According to DFT (r2SCAN), Cs2KMoBr3Cl3 (space group Fmm2) has a ΔE_f of -1.79 eV atom⁻¹. At the DFT-LDA level, the (001) face of Mo2V (space group C2/m, #12) (8.7 Å thick) shows a mean density of states in a window of roughly ±0.2 eV centred on E_F of 0.793 states/eV per atom. According to r2SCAN+SOC, the (11-20) surface of Ga3AlN2P2 (space group R3m) (5.3 Å film) (remark: doubtful: it includes the strain energy of another functional's geometry) has an E_surf of 0.82 J/m2. At the r2SCAN+rVV10 level, a sheet of ZrTeS4 (space group P2/m) (1 layer) (remark: doubtful) shows a hole eff. mass (directional harmonic avg.) of 0.312 m_e. According to PET-OMat-S (machine-learned potential), GdBaO2 (space group C2/m, #12) has a mean atomic volume of 17.9 A^3/atom. According to HISS, a neutral B-on-Cl antisite (4-fold site) in Sc4BBrCl4 (space group C2/m) (30-atom cell) has a mean density of states in a window of roughly ±0.4 eV centred on E_F of 0.240 states/eV per atom. At the hybrid DFT (HSE06) level, the (11-20) surface of SrHgO2 (space group R-3m) (11.5 Å film) shows a computed energy band gap of 3.54 eV. According to DFT (PBEsol), CoRh3Pt2Al8 (space group Cm) has a mean atomic volume of 14.4 A^3/atom. According to DFT (PBEsol), Hf substituting for Ta in K2TaNbO6 (space group Cm) (1 in 4) has a computed largest spacing between adjacent energy levels near the Fermi level of 2.187 eV and a computed ε(lowest unoccupied) − ε(highest occupied) of 0.000 eV. In the lab, undoped KTa0.5Nb0.5O3 (alloy) shows a band gap of 3.6 eV. According to DFT (r2SCAN), a neutral Al vacancy in FeAlF6 (space group P-31c) (48-atom cell) has an average outward relaxation of the first-neighbor shell around the defect of 0.242 Å and a maximum host-atom displacement of 0.244 Å. According to hybrid DFT (HSE06), the (001) surface of Sr2CrN3 (space group P-1) (18.1 Å film) has a mean distance to the closest neighbouring atom of 2.013 Å, a z_max − z_min of the slab's atomic positions of 16.92 Å and a minimum atomic pair distance r_min of 1.644 Å. According to LDA (VWN), a neutral missing yttrium atom (v(Y)) in In3YN4 (space group Pm-3m, #221) (supercell of 32 atoms) (remark: doubtful: the average over energy may be far from the value at the Fermi level itself, and can even change the other way) has a mean density of states in a window of roughly ±0.4 eV centred on E_F of 0.573 states/eV per atom. At the SOGGA level, Ba5Mg (space group C2/m) shows a computed energy band gap of 0.00 eV. According to DFT (r2SCAN), RhNiCoPdO6 (space group R3, #146) has a mean atomic volume of 9.9 A^3/atom. According to r2SCAN+SOC, a lithium-on-silver substitution (Li(Ag)) (next to 2 Ag and 10 Au) in Ag3Au13 (space group Amm2, #38) (1/6 substitution) (remark: doubtful: it includes the strain energy of another functional's geometry) has a substitution energy of -1.10 eV. According to DFT (PBEsol), a neutral V vacancy in VPd9Zn2 (space group P4/mmm) (48-atom cell, from the pure elements) has an energy of formation of 2.79 eV. According to PET-OMAD-S (machine-learned potential), a neutral scandium-on-gallium antisite defect (Sc(Ga)) in Ga2Sc5Si (space group Fmmm, #69) (32-atom supercell, referenced to the pure elements) has an energy of formation of 2.73 eV. According to hybrid DFT (HSE06), Se substituting for O in rutile TiO2 (space group P42/mnm) (1 in 32) has a computed largest spacing between adjacent energy levels near the Fermi level of 2.572 eV and a computed ε(lowest unoccupied) − ε(highest occupied) of 2.572 eV. Experiment gives undoped TiO2 (rutile, P42/mnm) a band gap of 3.0 eV (bulk). According to hybrid DFT (HSE06), the (001) face of BiSc3Te2 (space group Immm, #71) (12.4 Å thick) has a workfunction of 3.13 eV. At the PET-OMAD-S+D3(BJ) (machine-learned potential) level, Cd6S4TeSe (space group C2, #5) shows a mean atomic volume of 20.6 A^3/atom. At the hybrid DFT (HSE06) level, a neutral phosphorus-on-iron antisite defect (P(Fe)) in FeTa4P (space group P4/mcc, #124) (supercell of 24 atoms) shows a mean density of states in a window of roughly ±0.4 eV centred on E_F of 0.453 states/eV per atom. According to DFT (r2SCAN), a sheet of Sn4HfSSe9 has a cell parameter a of 3.806 Å, a cell parameter along the b axis of 33.07 Å and an out-of-plane distance between the outermost atoms of 3.329 Å. At the hybrid DFT (HSE06) level, chalcopyrite GaInSb2 shows a mean atomic volume of 31.8 A^3/atom. At the DFT (r2SCAN) level, the (10-10) face of Cu3Co2Zr3 (space group P-62m, #189) (5.7 Å thick) shows a mean density of states in a window of roughly ±0.2 eV centred on E_F of 0.827 states/eV per atom. At the PET-OMAD-S (machine-learned potential) level, Rh3VY2 (space group R-3m, #166) shows an elastic stiffness coefficient c44 of 28.55 GPa, an ω_max(Γ) of the simulation cell of 268.8 cm^-1, a Poisson's ratio (Hill) of 0.345, a longitudinal sound velocity v_l (polycrystalline) of 4.956 km/s, a S-wave velocity of the polycrystalline material of 2.409 km/s and a θ_D from elastic constants of 312.4 K. At the MS0 level, the (11-20) face of PbSrSe2 (space group R-3m, #166) (4.4 Å thick) shows an ionisation energy of 4.74 eV. At the r2SCAN+SOC level, Zn6AuAg3Rh2 (space group I4mm, #107) shows a ΔE_f of -0.24 eV atom⁻¹. At the hybrid DFT (HSE06) level, the (100) face of OsCoSr2O6 (space group I4/m, #87) (5.5 Å thick) (remark: doubtful: the cells may be in different spin or electronic states, so their differences needn't come from the stated change) shows an electron affinity χ of 3.17 eV. According to DFT (r2SCAN), Al2Fe6B (space group P-62m, #189) has a mean density of states in a window of roughly ±0.4 eV centred on E_F of 0.493 states/eV per atom, a spin polarization around the Fermi energy of -52.41 % and a largest local magnetic moment (spin contribution) of 2.666 μB. According to HSE06+D3(BJ), Sn3HfS6Se2 (space group Pm, #6) has a computed largest spacing between adjacent energy levels near the Fermi level of 0.503 eV and a computed ε(lowest unoccupied) − ε(highest occupied) of 0.503 eV. At the MACE-MPA-0 (machine-learned potential) level, In2AlPdPt2Zr3 (space group Amm2, #38) shows a G_H of 43.90 GPa, a VRH-averaged elastic modulus E of 117.6 GPa, an ω_max(Γ) of the simulation cell of 296.6 cm^-1, a Poisson's ratio (Hill) of 0.340, a longitudinal sound velocity v_l (polycrystalline) of 4.279 km/s and a S-wave velocity of the polycrystalline material of 2.108 km/s. According to DFT (r2SCAN), a zinc-on-aluminum substitution (Zn(Al)) in AlBa2 (space group I4/mmm, #139) (1/9 substitution) (remark: doubtful) has a substitution energy of -0.23 eV.